First-principles data

crystal & symmetry & functional & resistivity times mean free path along worst axis [×10⁻¹⁶ Ω m²] \\
\hline
LaRh & Cmcm & r²SCAN & 40.0 \\
HfTi$_{2}$AlN & Cmcm & r²SCAN & 50.3 \\